First-principles data

| formula | space group | case | functional | remark | γ_surf [J/m^2] |
|---|---|---|---|---|---|
| Ta2Nb2CN3 | P-3m1, no. 164 | (11-20) face, 4.6-Å-thick slab | optB88-vdW | doubtful: it includes the strain energy of another functional's geometry | 2.82 |
| SrCa4Ag2 | P21/m, no. 11 | (001) face, 8.2-Å-thick slab | DFT (PBEsol) | - | 0.55 |
| La2Ni2Zn | Immm, no. 71 | (100) face, 8.6-Å-thick slab | MS1 | doubtful: it includes the strain energy of another functional's geometry | 1.03 |
| CsYSnCl6 | P312, no. 149 | (11-20) face, 10.8-Å-thick slab | DFT-LDA | doubtful: it includes the strain energy of another functional's geometry | 0.24 |